Computed values

compound	space group	case	method	remark	result	experimental value
cubic indium nitride	-	Au on the In site, 1/27 substitution	DFT (LDA)	-	total magnetization of the cell 2 Bohr magnetons; largest atomic spin magnetic moment 0.519 Bohr magnetons	-
Mg6ZrO8	Fm-3m, No. 225	P on the O site (5-fold site), 1/32 substitution	MACE-MPA-0+D3(BJ) (machine-learned potential)	-	substitution energy E_sub 6.87 eV	-
ZrTa2WC4	I-4m2, No. 119	-	DFT-HSE06	-	density of states within about 0.4 eV of the Fermi energy 0.299 states/eV per atom	-
YRuPdSi2	I-4m2, No. 119	Ga on the Si site, 1/10 substitution	DFT-HSE06	-	substitution energy E_sub 0.64 eV	-
TiNbO4	Pmma, No. 51	-	HSEsol	-	largest atomic spin magnetic moment 0.329 Bohr magnetons	-
ordered Ge0.375Si0.625	I-42m, No. 121	P on the Ge site (site 1 of 2), 1/12 substitution	DFT-PBEsol	-	substitution energy E_sub 0.21 eV	-
Ir3B2	Fdd2	neutral Ir vacancy (site 2 of 2), 30-atom cell	rev-vdW-DF2	-	density of states within about 0.4 eV of the Fermi energy 0.574 states/eV per atom	-
TlCuBiCl6	C2, No. 5	(100)-oriented surface, 10.4 Å thick	DFT-r2SCAN	-	CBM depth below vacuum 6.35 eV	-
LaSc2Al3	P4/mmm	(110) surface, 4.9 Å film	DFT-HSE06	-	vacuum work function 3.11 eV	-
In3GaAl4N8	Cm	-	DFT-r2SCAN	-	cell parameter a 22.12 Å; unit cell dimension b 3.261 Å; c 5.680 Å	-
SrY3In2	Pmc21	-	BLYP	-	density of states within about 0.4 eV of the Fermi energy 0.903 states/eV per atom	-
PdGa5	I4/mcm, No. 140	neutral interstitial N, cell size N_atoms = 24	rSCAN	-	density of states within about 0.4 eV of the Fermi energy 0.232 states/eV per atom	-
Mg2Cd3ZnTe6	Cm, No. 8	-	HISS+SOC	-	calculated largest Eg near the Fermi energy 2.127 eV; calculated energy separation between the highest filled and lowest empty states 2.127 eV	-
Zr2Ni3CuGa2	P3m1, No. 156	Pb on the Ga site (next to 3 Cu and 3 Ni), 1/8 substitution	PET-MAD-S 1.6 (machine-learned potential)	-	substitution energy E_sub 1.25 eV	-
Y3AgAl3Ge2	P31m, No. 157	neutral vacancy on the Ge sublattice, cell size N_atoms = 27	DFT-r2SCAN	-	average outward relaxation of the first-neighbor shell around the defect -0.027 Å; max. displacement of host atoms 0.077 Å	-
TiRuFeGe	F-43m, No. 216	-	DFT-r2SCAN	doubtful	effective mass of electrons 1.27 m_0	-
SrHN	Cmcm, No. 63	(110)-oriented surface, 12.0 Å thick	DFT-r2SCAN	-	IP 2.94 eV	-
BaPb3	-	(0001)-oriented film, approximately 14 Å thick, with In on the outermost Pb sites	DFT-PBEsol	-	vacuum work function 3.15 eV	-
GaAl4P2As3	I-4m2, No. 119	(100)-oriented surface, 7.9 Å thick	HISS	-	CBM depth below vacuum 4.04 eV	-
SrScIn	-	(100)-oriented film, film thickness ~7 Å, plane indexed on the ordered lattice	DFT (LDA)	-	vacuum work function 3.43 eV	-
U2Ir2Tl	P4/mbm	-	HISS	-	density of states within about 0.4 eV of the Fermi energy 0.495 states/eV per atom; DOS spin polarization near EF 9.82 %; largest atomic spin magnetic moment 1.888 Bohr magnetons	-
ZrAuGe2	C2/m, No. 12	neutral Au self-interstitial, cell size N_atoms = 32	DFT-PBEsol	-	density of states within about 0.4 eV of the Fermi energy 0.398 states/eV per atom	-
Mo8Ru	I4/mmm, No. 139	neutral vacancy on the Mo sublattice (next to 8 Mo), 27-atom simulation cell, Ru-rich chemical potentials	DFT-PBEsol	-	ΔEf 2.73 eV	-
Ga2Al5Sb7	R3m, No. 160	Pb on the Al site (site 3 of 5), with 6.67% lead	DFT-HSE06	doubtful	total magnetization of the cell 0.999 Bohr magnetons	-
Y4BiAs2Se	P2/m, No. 10	Ta on the Y site (next to 3 As, 2 Bi and 1 Se), 1/16 substitution	N12	doubtful: it includes the strain energy of another functional's geometry	substitution energy E_sub 3.02 eV	-
CaAuAl	Pnma, No. 62	neutral Au self-interstitial, cell size N_atoms = 24	DFT-PBEsol	-	density of states within about 0.4 eV of the Fermi energy 0.457 states/eV per atom	-
AuTlS2	P4/mbm, No. 127	(100)-oriented surface, 11.1 Å thick	HISS+SOC	-	CBM depth below vacuum 4.78 eV	-
Y2S3	Pnma	(010) surface, 3.8 Å film	DFT-HSE06	-	calculated lowest direct bandgap 3.871 eV	bulk Y2S3 (monoclinic, P21/m): band gap = 2.58 eV
CaMg2Au2	I4/mmm, No. 139	In on the Mg site, 1/10 substitution	DFT-PBEsol	-	density of states within about 0.4 eV of the Fermi energy 0.444 states/eV per atom	-
YNi3Si2	P63/mmc, No. 194	neutral vacancy on the Y sublattice, vs. pure elements, 36 atoms/cell	TPSS	doubtful: it includes the strain energy of another functional's geometry	ΔEf 4.89 eV	-
orthorhombic zinc silicon nitride	Pna21, No. 33	Ag on the Zn site, 1/8 substitution	vdW-DF-C09	doubtful: the moment doesn't fit the electron count, so bands are partly filled on this k-mesh	total magnetization of the cell 0.699 Bohr magnetons; largest atomic spin magnetic moment 0.184 Bohr magnetons	-
chalcopyrite Ga0.5Al0.5As	I-42d, No. 122	(110)-oriented surface, 10.0 Å thick	DFT-r2SCAN	-	IP 5.40 eV	-